{"compound": "aqueous cleavage of the In-N bond of [In(OH)3-NH2]⁻ (a cluster model of InN in an alkali) by F⁻", "system": "3 further explicit waters, etchant at 1 mol/L, a path on which the metal first binds the new group", "method": "ωB97M-V/C-PCM//B3LYP-D4", "remark": "this method missed its lab check; continuum solvation is poor at so high a charge; the metal has fewer neighbors than in many solids, so may react far more easily than its film; the metal may hold too few waters; ωB97M-V's barriers on metals are below measured ones", "maximum Gibbs energy rise from the reactants or any minimum to a later transition state at 25 °C [kJ mol⁻¹]": 22.1, "decadic logarithm of the Eyring–Polanyi rate per bond in s⁻¹ at 25 °C with etchant at 1 mol dm⁻³": 8.9}
{"compound": "fluorinated wz-ZnO(101̄0), 11.9 F nm⁻²", "system": "reaction Zn* + F* + HI(g) → ZnI* + HF(g) at a top Zn atom (originally bonded to 4 F and 1 O), 1.34 nm² cell", "method": "RPBE//r2SCAN+rVV10", "remark": "not checked against measurements; the surface is metastable, as it has a lower form", "energy of reaction for ligand uptake [eV]": -0.53}
{"compound": "a free-standing (101) film of 6 cation layers cut from rutile (P42/mnm) SnO2", "system": "bare", "method": "one-shot HSE06 on r2SCAN+rVV10 orbitals and geometries", "remark": "not checked against measurements; a one-shot gap may be too wide; the k-mesh can miss a band edge", "EA (average of both surfaces) [eV]": 6.02, "calculated band-gap energy (counting any surface states) [eV]": 2.4}
{"compound": "(1̄ 3 1̄)/(2̄ 0 1) asymmetric boundary (θ = 67°) in the C54 phase of TiSi₂", "system": "with a the shortest axis and c the longest", "method": "r2SCAN", "circumradius of the largest empty Delaunay sphere through the nuclei [Å]": 1.96}
{"compound": "hydroxylated α-Al₂O₃(0001) with 15.3 bridging OH/nm²", "system": "reaction (O)2Al(OiPr)* + H2O → (O)2Al(OH)* + iPrOH (co-reactant's ligand exchange; following O-H* + AlMe2(OiPr) → O-AlMe(OiPr)* + CH4 and then O-H* + O-AlMe(OiPr)* → (O)2Al(OiPr)* + CH4; the grafted Al is bonded to one Al, two O and one OH of the surface), 1.37 nm² cell", "method": "transition-state theory on HSE06-D3(BJ)//r2SCAN+rVV10", "remark": "r2SCAN+rVV10 missed its lab check on barriers; the products lie above the transition state", "lg(r/s⁻¹) per free surface site, gas → TS, 1 Torr, 100 °C": 3.5, "lg(r/s⁻¹) per free surface site, gas → TS, 1 Torr, 200 °C": 3.2, "lg(r/s⁻¹) per free surface site, gas → TS, 1 Torr, 300 °C": 3.0, "lg(r/s⁻¹) per free surface site, gas → TS, 1 Torr, 400 °C": 2.9, "lg(k/s⁻¹), adsorbed state → TS, at 100 °C": 6.0, "lg(k/s⁻¹), adsorbed state → TS, at 200 °C": 7.6}
{"compound": "HfO2", "space_group": "Pca21", "system": "interstitial F, with the pure elements as reservoirs", "method": "r2SCAN with HSE06 band edges", "remark": "a lower state may be missing; not checked against measurements", "E_form (EF at midgap) [eV]": -1.67, "ground-state defect charge for EF − EV = Eg/2 [e]": -1}
{"compound": "freestanding (110)-oriented ZrO₂ thin film 8 cation layers thick, cut from the ferroelectric orthorhombic Pca2_1 phase", "system": "polar axis c, with 1 × (3 O replaced by 2 N) on each face per 37 Å² cell", "method": "HSE06 on r2SCAN+rVV10 geometries", "remark": "not checked against measurements; the k-mesh can miss a band edge", "EA (bulk band edge, mean of both faces) [eV]": 1.08}
{"compound": "reaction H2* → 2 H* on Al-terminated RuAl(100) precovered with 1.9 tmm per nm²", "system": "1.07 nm² cell, tmm: trimethylenemethane", "method": "RPBE//rev-vdW-DF2", "remark": "not checked against measurements", "surface reaction energy ΔE, each adsorbate in its own cell [eV]": -0.25}
{"compound": "β-Si₃N₄", "system": "Cᵢ, charge 0, Cs symmetry, atom: the defect's C, with 1 N and 3 Si as neighbours", "method": "r2SCAN", "largest principal self-force constant with all other atoms frozen [eV/Å²]": 32.4, "self-force constant along the middle principal axis with the rest of the lattice frozen [eV/Å²]": 27.4, "minimum principal value of the onsite force-constant tensor Φii (all other atoms clamped) [eV/Å²]": 27.4}
{"compound": "InGaZnO4", "space_group": "P2/m", "system": "Os on Ga's site, Ga and Zn ordered in rows, charge +3, spin 1, about Cs symmetry, nucleus: O with 1 Os at 1.80 Å, 1 Ga at 2.10 Å and 1 Zn at 2.19 Å, 1.8 Å from the atom with the most spin, mean of 2 alike", "method": "r2SCAN on HSE06 geometries", "remark": "in a test radical the isotropic part was over 25% off the all-electron value", "isotropic part of the ¹⁷O hyperfine tensor [MHz]": -11.1, "¹⁷O axial hyperfine parameter b with A∥ = a + 2b [MHz]": -13.4}
{"compound": "amorphous SiO₂ surface bearing 4.1 OH groups per nm²", "system": "Mo(CO)6 adsorbed on a full inhibitor layer of benzotriazole (bound by benzotriazole + OH* → C6H4N3* + H2O; 2.1 per nm²), less one molecule per cell,, 1.45 nm² cell, gas at 10 Pa", "method": "transition-state theory on HSE06-D3(BJ)//r2SCAN+rVV10", "remark": "not checked against measurements; one patch of a glass that a learned potential made; the reference layer relaxed to a lower form; the slab has a lower form; with estimated vibrations", "log10 of the fractional coverage of physisorbed or chemisorbed intact molecules in equilibrium with the gas at 250 °C, not counting reactions": -7.0}
{"compound": "H-covered Si(001)-2×1 with rebonded SB steps", "system": "reaction SiH2(g) + H* → SiH3* (insertion in a surface bond) at a surface Si atom that is rebonded to a step, 4.73 nm² cell", "method": "r2SCAN+rVV10", "remark": "not checked against measurements; no saddle was found", "activation barrier relative to the start of the reaction pathway [eV]": 0.00}